Within GGA-PBEsol, the ThAsS(100) surface in No. 129 (4.0 Å thick film) is found to have a work function of 4.52 eV. The (11-20) surface of PtAg3 in R-3m (7.0 Å film) was studied in WC, where its work function equals 4.29 eV. Within r²SCAN, the Ag2Pt(100) surface in No. 10 (13.8 Å thick film) is found to have a work function of 4.76 eV. Within r²SCAN, the AlZn2AgLa4(10-10) surface in No. 166 (7.6 Å thick film) is found to have a work function of 2.93 eV. the Zr2Hf2C3(001) surface in No. 2 (11.2 Å thick film) was studied in MS-B86bl, where its work function equals 2.90 eV. The (11-20) surface of W2MoCrN4 in P-6m2 (5.6 Å film) was studied in r²SCAN, where its work function equals 4.34 eV. the Ru2WTi3(110) surface in No. 123 (8.7 Å thick film) was studied in r²SCAN, where its work function equals 4.60 eV. Within GGA-PBEsol, the Cr4Mo2V3(10-10) surface in No. 164 (7.2 Å thick film) is found to have a work function of 4.14 eV. A neutral tin-site vacancy (site 2 of 2) in a sheet of BiSnSbTe4 (28 atoms per supercell) was studied in GGA-PBEsol, where its work function equals 5.05 eV. Within HSE, a slab cut parallel to the (10-10) plane of InAg2Ca (~8 Å thick, indexed on the ordered crystal's axes, outermost Ag replaced by Zn) is found to have a work function of 3.32 eV. the ZnBeGe2As4(100) surface in No. 121 (8.3 Å thick film) was studied in r²SCAN, where its work function equals 4.67 eV. Within r²SCAN, the Co5Fe(10-10) surface in No. 164 (10.2 Å thick film) (remark: doubtful: the cells may differ in a second way, such as a distortion that only some of them made, so their differences needn't come from the stated change) is found to have a work function of 4.65 eV.